Simulation summary

| Crystal | Symmetry | System | Theory | Remark | Result | lab value |
|---|---|---|---|---|---|---|
| Ba2TiSe2S2 | I4/mmm | - | HSE06 + SOC | - | undoped thermopower S at 300 K with relaxation time inversely proportional to the DOS -247 μV/K; undoped thermopower S at 600 K with relaxation time inversely proportional to the DOS -261 μV/K; undoped thermopower S at 900 K with relaxation time inversely proportional to the DOS -240 μV/K | - |
| calcium molybdenum oxide (CaMoO$_{4}$) | C2/m | - | r2SCAN | - | enthalpy of formation -2.69 eV per atom | CaMoO4 (I41/a): formation enthalpy -372.3 kcal/mol (298 K) |
| rubidium iron sulfide (RbFe$_{2}$S$_{3}$) | Cmcm | - | r2SCAN | without LO-TO splitting | maximum zone-center phonon frequency (no LO-TO splitting) 408 cm^-1 | - |
| ZrSe$_{2}$S | P2$_{1}$/m | at 300 K | r²SCAN+rVV10 | - | 3rd-order/2nd-order force ratio in percent for thermal displacements with classical statistics 17; 4ph percentage of the scattering rate of heat-carrying modes 8; percent of lattice heat conduction due to interband phonon tunneling 1 | - |
| 3R-MoTe2 | R3m | at 600 K | r²SCAN+rVV10 | - | median group velocity of heat-carrying phonons along the direction of highest thermal conductivity 2.0 km s⁻¹; τ$_{median}$ of heat carriers along the axis of largest κ 17 ps | - |
| tetragonal Rb₂HgSnTe₄ | I4̄2m | electron carriers | r²SCAN + SOC | The undoped crystal's own electrons and holes change the coefficient by 10 μV/K or more up to 10¹⁸ per cm³ at 900 K, and the second set's often at heavier doping and lower temperature too. Those values hang on the gap, and on giving electrons and holes the same relaxation time. r2SCAN usually makes a gap too narrow. HSE06 gives these bands a gap of 1.00 eV | 900 K Seebeck coefficient when doped to 1e+18 carriers per cubic centimeter -305 μV/K; 900 K Seebeck coefficient when doped to 1e+19 carriers per cubic centimeter -298 μV/K; 900 K Seebeck coefficient when doped to 1e+20 carriers per cubic centimeter -148 μV/K | - |
| KSmP4O12 | C2/c | at 300 K | r2SCAN | - | upper cut-off frequency enclosing 50% of the integrated spectral thermal conductivity κ(ω) for 100 nm grains 63 cm^-1; upper cut-off frequency enclosing 90% of the integrated spectral thermal conductivity κ(ω) for 100 nm grains 484 cm^-1 | - |
| hafnium vanadium oxide (HfVO$_{4}$) | P2/c | at 300 K | r²SCAN+U | - | 3rd-order/2nd-order force ratio in percent for thermal displacements with classical statistics 12; 4ph percentage of the scattering rate of heat-carrying modes 4; percent of lattice heat conduction due to interband phonon tunneling 5 | - |
| Ba2(NO3)(OH)3 | P-62m | - | r2SCAN | - | maximum TSM electromechanical coupling k² 3.3 %; max. e31,f (clamped film) 0.31 C/m²; maximum piezoelectric energy-harvesting figure of merit (FOM) 1.4 GPa | - |
| Sr2YCu2GaO7 | Ima2 | - | r2SCAN | - | √⟨u_a²⟩ of Sr at 298 K 0.076 Å; Sr rms displacement from equilibrium along b, ⟨u_b²⟩^(1/2), at 298 K 0.093 Å; root-mean-square displacement of strontium along the c axis at 298 K 0.091 Å; √⟨u_a²⟩ of Y at 298 K 0.071 Å; Y rms displacement from equilibrium along b, ⟨u_b²⟩^(1/2), at 298 K 0.068 Å; root-mean-square displacement of yttrium along the c axis at 298 K 0.067 Å | - |
| SrRuF6 | P-1 | - | HSE06 | - | high-frequency dielectric constant 2.61; refractive index 1.62; double refraction 0.073; electronic zero-frequency reflectivity R(0) 0.056; optical polarizability 8.58 Å³ per formula unit | - |
| calcium zinc oxide (CaZnO$_{2}$) | Pna2$_{1}$ | - | r2SCAN | signs depend on the cell's orientation | e$_{15}$ component of the piezoelectric stress tensor -0.30 C/m²; e$_{24}$ component of the piezoelectric stress tensor -0.30 C/m²; e$_{31}$ component of the piezoelectric stress tensor -0.64 C/m²; e$_{32}$ component of the piezoelectric stress tensor -0.79 C/m²; e$_{33}$ component of the piezoelectric stress tensor 2.25 C/m² | - |
| Mg$_{2}$ScO$_{2}$(BO$_{3}$) | Pbam | - | r2SCAN | without LO-TO splitting | maximum zone-center phonon frequency (no LO-TO splitting) 1328 cm^-1 | - |
| double perovskite Cs$_{2}$NaInCl$_{6}$ | - | - | r²SCAN+rVV10 | - | average on-site IFC (Cs) 23 N/m; average on-site IFC (Na) 42 N/m; average on-site IFC (In) 172 N/m; average on-site IFC (Cl) 57 N/m | - |
| lithium vanadium oxide (LiVO$_{2}$) | C2/m | - | r²SCAN+U | - | root-mean-square displacement of Li along one axis at 298 K 0.117 Å; root-mean-square displacement of V along one axis at 298 K 0.060 Å; root-mean-square displacement of O along one axis at 298 K 0.071 Å | - |
| lanthanum cobalt iron oxide (La$_{2}$CoFeO$_{6}$) | R-3 | - | r²SCAN+U | - | vibrational free energy F$_{vib}$ at T = 50 K 60 meV per atom; vibrational free energy F$_{vib}$ at T = 100 K 58 meV per atom; vibrational free energy F$_{vib}$ at T = 200 K 48 meV per atom; vibrational free energy F$_{vib}$ at T = 298 K 30 meV per atom; vibrational free energy F$_{vib}$ at T = 600 K -62 meV per atom; vibrational free energy F$_{vib}$ at T = 1000 K -240 meV per atom | - |